We ran DFT-HSE06 on Ag2MgSiTe4 in I-4 and found that its calculated E$_{gap}$ is 1.77 eV.
We ran DD-r2SCANH on CaAl2O4 in P21 and found that its calculated E$_{gap}$ is 8.08 eV.
When NaV$_3$O$_7$ in Pnma is calculated with r2SCANh, the calculated E$_{gap}$ is 1.66 eV.
We ran DFT-HSE06 on AgInTe2 in P-4m2 and found that its calculated E$_{gap}$ is 0.69 eV. As measured, AgInTe2 (chalcopyrite, I-42d) has a band gap of 0.95 eV (thermal gap at 0 K).
We ran DFT-HSE06 on PbBiO(PO$_4$) in P$\bar{1}$ and found that its calculated E$_{gap}$ is 4.67 eV.
We ran HSE06 with spin-orbit coupling on ilmenite-type zinc metatitanate in R$\bar{3}$ and found that its calculated E$_{gap}$ is 4.77 eV. As measured, it has a band gap of 3.1 eV.
We ran DFT-HSE06 on MgHgZn$_2$S$_4$ in I$\bar{4}$ and found that its calculated E$_{gap}$ is 2.61 eV.
When KTaWO$_6$ in R3m is calculated with DFT-HSE06, the calculated E$_{gap}$ is 3.21 eV.